With r2SCAN+rVV10, we obtain for C14H9F5N2O2 in P21, #4 a formation energy of -0.5 eV/atom.

With r²SCAN, we obtain for TmPd2Ge in Pnma a mean net atomic charge of Tm from Bader analysis of 1.70 e, a mean net atomic charge of Pd from Bader analysis of -0.78 e and a mean net atomic charge of Ge from Bader analysis of -0.15 e.

With r2SCAN+U+rVV10 shifted to the HSE06 gap, we obtain for FeC4O4·2H2O in R-3, #148 an absorption threshold for vertical transitions at α = 1 μm⁻¹ of 2.98 eV, a theoretical energy difference ΔE (absorption onset minus band gap) of 0.03 eV, an absorption threshold for vertical transitions at α = 10 μm⁻¹ of 3.17 eV, an α_dir(589 nm) of 0.00 per μm and an ideal solar cell efficiency for a 0.5 μm thick absorber with direct absorption only of 4.4 %.

With r²SCAN, we obtain for Ge2 K3 O7 Sc1 in P63/mmc, #194 an electron density-of-states effective mass of 0.56 m₀, an effective density of states in the conduction band at 300 K of 1e+19 cm⁻³, an E_CB2 − E_CB1 of 0.50 eV, a hole effective mass m_p* of 2.4 m₀, a valence-band density-of-states effective mass of 4.1 m₀ and an effective density of states in the valence band at 300 K of 2.1e+20 cm⁻³.